AgS$_{4}$Sc$_{2}$ (Fd$\bar{3}$m) / DFT (r2SCAN) / reflectivity for light of wavelength 450 nm 21 % / reflectivity for light of wavelength 550 nm 15 % / reflectivity for light of wavelength 633 nm 11 % / reflectivity for light of wavelength 650 nm 11 %
HfIn$_{2}$Ni$_{2}$Pd$_{2}$Zr (P$\bar{4}$m2) / DFT (r2SCAN) / worst-axis ρ$_{0λ}$ 12.3 ×10⁻¹⁶ Ω m²
NiPt4Cu (P4/mmm) / DFT (r2SCAN) / average Bader volume per Ni atom 9.6 Å3 / average Bader volume per Pt atom 16.0 Å3 / average Bader volume per Cu atom 10.1 Å3
Mg$_{2}$PdPt (Cmmm) / DFT (r2SCAN) / palladium 4d density of states at the Fermi energy per eV per palladium atom 0.092 / platinum 5d density of states at the Fermi energy per eV per platinum atom 0.095
Cl$_{6}$Cs$_{2}$GaNa (P$\bar{3}$m1) / r2SCAN+rVV10 / in-plane electron effective mass m*$_{ab}$ 0.62 m₀ / effective mass of electrons along the crystallographic c axis 1.9 m₀
Au$_{4}$LaSr (Immm) / DFT (r2SCAN) / imaginary part of the dielectric constant due to interband transitions at 0.5 eV 63 / imaginary part of the dielectric constant due to interband transitions at 0.75 eV 29 / imaginary part of the dielectric constant due to interband transitions at 1 eV 21 / imaginary part of the dielectric constant due to interband transitions at 1.25 eV 16 / imaginary part of the dielectric constant due to interband transitions at 1.5 eV 14 / imaginary part of the dielectric constant due to interband transitions at 2 eV 11
CsKCuBr4 (P21/m) / r2SCAN+U+rVV10 / paramagnetic Curie–Weiss temperature -8.3 K
CrNi$_{12}$Si$_{3}$ (P4/mmm) / DFT (r2SCAN) / 3d-projected electron count per Cr site in the occupied bands 5.1 / centroid of the occupied Cr 3d PDOS (E$_{F}$ = 0) -2.57 eV / 3d-projected electron count per Ni site in the occupied bands 8.9 / centroid of the occupied Ni 3d PDOS (E$_{F}$ = 0) -2.19 eV / 3p-projected electron count per Si site in the occupied bands 3.0 / centroid of the occupied Si 3p PDOS (E$_{F}$ = 0) -5.14 eV
GaMn$_{2}$Se$_{4}$ (Fd$\bar{3}$m) / DFT (r2SCAN) / on-site magnetic moment m_Mn 4.19 Bohr magnetons / on-site magnetic moment m_Ga 0.06 Bohr magnetons
Au$_{4}$InPd$_{4}$ (I4/mmm) / DFT (r2SCAN) / ΔE$_{f}$ -0.3 eV/atom
RuSn$_{2}$Y$_{5}$ (Pnma) / DFT (r2SCAN) / DOS(E$_{F}$) 0.71 per eV per atom
Sc$_{2}$YZn$_{9}$ (R$\bar{3}$m) / DFT (r2SCAN) / lightness (L*) 75 / CIE a* 3 / color parameter b* 3 / C*$_{ab}$ 4
CrSiZr (P4/nmm) / DFT (r2SCAN) / magnetization M 0.0 μ_B/atom
Ag$_{4}$Ba$_{2}$In$_{3}$Zn (P$\bar{4}$m2) / DFT (r2SCAN) / average Ba Bader charge 1.29 e / average Ag Bader charge -0.63 e / average Zn Bader charge -0.01 e / average In Bader charge -0.01 e
LaRuSi$_{3}$ (I4mm) / DFT (r2SCAN) / 5d-projected electron count per La site in the occupied bands 2.3 / centroid of the occupied La 5d PDOS (E$_{F}$ = 0) -2.99 eV / 4f-projected electron count per La site in the occupied bands 0.2 / centroid of the occupied La 4f PDOS (E$_{F}$ = 0) -1.85 eV / 4d-projected electron count per Ru site in the occupied bands 7.6 / centroid of the occupied Ru 4d PDOS (E$_{F}$ = 0) -2.63 eV
Sr3Au2As4 (C2/m) / r2SCAN+rVV10 / cell volume per atom 25 Å3/atom
6H-perovskite Ba$_{3}$O$_{9}$Ru$_{2}$Sm / r2SCAN shifted to the HSE06 gap / n$_{o}$(589 nm) 2.24 / refractive index at 589 nm for light polarized along c 2.78
Al$_{3}$GaNiY (Cmcm) / DFT (r2SCAN) (remark: metallic, and in good metals electrons carry most of the heat) / ratio of bulk to shear moduli (K/G) 1.60 / speed of sound (longitudinal) 6.05 km s⁻¹ / transverse acoustic velocity 3.53 km s⁻¹ / average acoustic velocity 3.92 km s⁻¹ / Debye characteristic temperature 454 K / minimum phonon thermal conductivity 1.1 W m⁻¹ K⁻¹
KLiFe2Cl8 (C2/m) / r2SCAN+U+rVV10 / m$_{e}$* at 3° from the (100) plane normal 27 m₀ / effective mass of electrons along the crystallographic b axis 36 m₀ / electron effective mass in a direction tilted 3 degrees from the c axis 48 m₀
In$_{4}$LaRh (Pmma) / DFT (r2SCAN) / DOS(E$_{F}$) 0.30 per eV per atom
Ca3MgGa2 (P4/mmm) / DFT (r2SCAN) / electric field gradient V$_{zz}$ at Mg 0.13 ×10²¹ V/m² / asymmetry parameter η of the Mg EFG tensor 0.00 / absolute value of the nuclear quadrupole coupling constant of magnesium 0.636 MHz / highest pure quadrupole resonance frequency of magnesium 0.191 MHz / electric field gradient V$_{zz}$ at Ga -1.34 ×10²¹ V/m² / asymmetry parameter η of the Ga EFG tensor 0.00
FMnO$_{3}$Ta (P$\bar{1}$) / r2SCAN+U shifted to the HSE06 gap / static refractive index n(0) 1.90 / optical permittivity ε$_{opt}$ 3.63 / refractive index at a wavelength of 589 nm 1.94 / Δn (long-wavelength limit) 0.142 / birefringence Δn at 589 nm 0.151 / Abbe number (ν$_{d}$) 35
BaSrMg2 (Cm) / DFT (r2SCAN) / barium 5d density of states at the Fermi energy per eV per barium atom 1.08 / strontium 4d density of states at the Fermi energy per eV per strontium atom 0.96
Fe3Co4Rh (P4/mmm) / DFT (r2SCAN) (remark: metallic, and in good metals electrons carry most of the heat) / ratio of bulk to shear moduli (K/G) 2.12 / speed of sound (longitudinal) 6.06 km s⁻¹ / transverse acoustic velocity 3.26 km s⁻¹ / average acoustic velocity 3.64 km s⁻¹ / Debye characteristic temperature 477 K / minimum phonon thermal conductivity 1.4 W m⁻¹ K⁻¹
BaNa$_{2}$O$_{7}$V$_{2}$ (R32) / DFT (r2SCAN) / ΔE$_{f}$ -2.6 eV/atom
GaZn$_{2}$Zr (P4/mmm) / DFT (r2SCAN) / reflectance trough wavelength 620 nm / reflectance at the dip 41 %
Ba$_{2}$PtSi$_{3}$ (Fmmm) / DFT (r2SCAN) / average interband contribution to Im(ε) in the 800–2500 nm range 25
Ti4AuC2Bi (P-6m2) / DFT (r2SCAN) / reflectance trough wavelength 480 nm / reflectance at the dip 42 %
Pt$_{7}$Y (Fm$\bar{3}$m) / DFT (r2SCAN) / first-neighbor distance r(Pt–Pt) 2.84 angstrom / closest Y–Pt contact distance 2.84 angstrom
Cu$_{5}$Pt (Cmmm) / DFT (r2SCAN) / ΔE$_{f}$ -0.1 eV/atom
BaO$_{6}$Sb$_{2}$ (P$\bar{3}$1m) / DFT (r2SCAN) / hole effective mass in the ab plane 5.1 m₀ / c-axis hole effective mass 3.2 m₀
CuIn$_{3}$Sb$_{2}$Te$_{2}$ (P$\bar{4}$m2) / r2SCAN+rVV10 / single-crystal elastic constant C11 82.9 GPa / single-crystal elastic constant C12 23.4 GPa / single-crystal elastic constant C13 39.6 GPa / single-crystal elastic constant C33 66.2 GPa / single-crystal elastic constant C44 28.8 GPa / single-crystal elastic constant C66 14.1 GPa